First-principles data

alpha-quartz SiO2, substitutional nitrogen on the oxygen site paired with an interstitial lithium atom, charge +1, C1 symmetry, local vibrational mode: the only one, in a phonon gap; RPBE at r2SCAN's lattice (remark: its lab check passed, but had no case like this); ω_harm 964 1/cm
H-covered Si(001)-2×1, band of the Ge-H stretch of GeH2 bonded to two Si (the higher in wavenumber of 2 such; one mode per cell) at the reacting site before the step H* + H* → H2(g) (with both atoms from the first of two neighbouring top atoms that aren't dimerised (SiH-H and GeH-H); each site atom also has an outer H), 2.4 nm² cell; rev-vdW-DF2; harmonic vibrational wavenumber ν̃ 2038 1/cm